ruthenium iridium oxide Ru₃IrO₈ [Immm] by r2SCAN → average QTAIM atomic volume of Ru 10.8 Å^3, average QTAIM atomic volume of Ir 11.9 Å^3, average QTAIM atomic volume of O 10.2 Å^3
Na₂Er₂O(BO₃)₂ [P2₁/c] by r2SCAN → average QTAIM atomic volume of Na 8.3 Å^3, average QTAIM atomic volume of Er 12.1 Å^3, average QTAIM atomic volume of B 1.6 Å^3, average QTAIM atomic volume of O 14.4 Å^3